First-principles data

MS2 gives orthorhombic Ti2RuAl (space group Immm, orthorhombic) a cell volume per atom of 15.2 Å³ per atom.